Simulation summary

compound  space group  functional  result
MnBO<sub>3</sub>  R-3  r2SCAN+U  largest site-resolved magnetic moment 4.21 μ_B; magnetisation μ<sub>0M</sub> 1.02 T; energy advantage of parallel spin alignment over the best alternative arrangement 17.6 meV per magnetic atom
CsMoF<sub>4</sub>  P4/mmm  r2SCAN+U  largest site-resolved magnetic moment 1.70 μ_B; magnetisation μ<sub>0M</sub> 0.00 T; energy advantage of parallel spin alignment over the best alternative arrangement -55.4 meV per magnetic atom
BaPd3O6  C2/m  r2SCAN+rVV10  largest site-resolved magnetic moment 1.21 μ_B; magnetisation μ<sub>0M</sub> 0.00 T; energy advantage of parallel spin alignment over the best alternative arrangement -7 meV per magnetic atom
Mn<sub>2</sub>Ni<sub>6</sub>H  P4/mmm  r2SCAN  largest site-resolved magnetic moment 3.66 μ_B; magnetisation μ<sub>0M</sub> 1.39 T; absolute DOS spin polarization at E<sub>F</sub> 33 %; energy advantage of parallel spin alignment over the best alternative arrangement 92 meV per magnetic atom
CaFeTc<sub>2</sub>O<sub>6</sub>  P4<sub>2</sub>/nmc  r2SCAN+U  largest site-resolved magnetic moment 3.41 μ_B; magnetisation μ<sub>0M</sub> 0.00 T; energy advantage of parallel spin alignment over the best alternative arrangement -163 meV per magnetic atom
VSbO3  R-3  r2SCAN  largest site-resolved magnetic moment 1.44 μ_B; magnetisation μ<sub>0M</sub> 0.00 T
Li<sub>2</sub>Fe<sub>3</sub>VO<sub>8</sub>  Imm2  r2SCAN+U  largest site-resolved magnetic moment 3.81 μ_B; magnetisation μ<sub>0M</sub> 0.41 T; energy advantage of parallel spin alignment over the best alternative arrangement -229 meV per magnetic atom
SrLa<sub>2</sub>Fe<sub>2</sub>O<sub>7</sub>  I4mm  r2SCAN+U  largest site-resolved magnetic moment 3.87 μ_B; magnetisation μ<sub>0M</sub> 0.00 T; energy advantage of parallel spin alignment over the best alternative arrangement -276 meV per magnetic atom